AlMe3 adsorbed on hydroxylated bixbyite Y2O3(111), with 3.1 bridging OH per nm² (intact molecule, surface coverage 0.52 nm^-2) was studied in ωB97M-V//r2SCAN+rVV10 (remark: not checked against measurements), where its E_ads (vs. ½ Al2Me6) equals -2.31 eV. Within RPBE//rev-vdW-DF2, HCOO adsorbed on Ru(10-11) (remark: the same calculation in rev-vdW-DF2 missed its lab check) is found to have a formation energy relative to H2O(g), CH4(g) and H2(g) of 1.34 eV. Within DD-r2SCAN, a vacant Al site (VAl) in corundum (aluminum(III) oxide) (lowest formation energy configuration for each q) (remark: not checked against measurements) is found to have a charge-state transition level (-/2-) referenced to the VBM of 2.73 eV, a shift per unit pressure of the (-1/-2) defect level measured from the valence band edge, ET − EV of 3 meV/GPa and a ∂(E_CBM − ε(-1/-2))/∂P of 47 meV/GPa. Within B3LYP-D4/C-PCM, the aqueous cleavage of the Si-O bond of Si(OH)2-O in the ring Si(OH)2O(SiH2O)4 (a cluster model of SiO2) by HF with H3O⁺ (3 extra explicit H2O, [preassociated etchant] = 1 M, associative mechanism) (remark: this method missed its lab check) is found to have a free energy rise between the two structures that determine the ωB97M-V barrier (25 °C) of 65.7 kJ mol⁻¹. Within HSE06 on r2SCAN+rVV10 geometries, the polar Pca2₁ phase of Hf0.5Zr0.5O2 with 6.25 cat.% Ti ((111) film, +2% biaxial strain, Hf15Zr15Ti2O64 SQS cell, homogeneous polarization switching via the tetragonal phase) is found to have a theoretical electronic band gap (at the transition state) of 4.79 eV. the gas-phase reaction SbCl2(OtBu) → SbCl2 + OtBu was studied in a collision-limit estimate on CCSD(T)//PBE0-D3(BJ) (remark: not checked against measurements), where its upper-limit estimate of log10(k∞ / s⁻¹) at T = 200 °C equals -14.8, its upper-limit estimate of log10(k∞ / s⁻¹) at T = 300 °C equals -8.8 and its upper-limit estimate of log10(k∞ / s⁻¹) at T = 400 °C equals -4.6. Within DD-PBE0, interstitial O in amorphous In-Ga-Zn-O with an In:Ga:Zn atomic ratio of 1:2:1 (at a site where it rests at charge 0 as a peroxide ion, with O bonded to Zn at 2.04 Å, Zn at 2.04 Å, Zn at 2.05 Å, and O bonded to Ga at 2.01 Å, In at 2.20 Å) (remark: a learned potential made the glass; not checked against measurements, and a related check on crystals missed; a single hole may be bound too weakly; one site in one model) is found to have a charge-state transition level (0/-) under the CBM of 1.11 eV and a charge-state transition level (0/-) referenced to the VBM of 2.66 eV. Within ωB97X-D3(BJ), gaseous GeBrI2⁻ (singlet, anion of: bromodiiodogermyl radical) is found to have a zero point energy (ZPE) of 0.054 eV.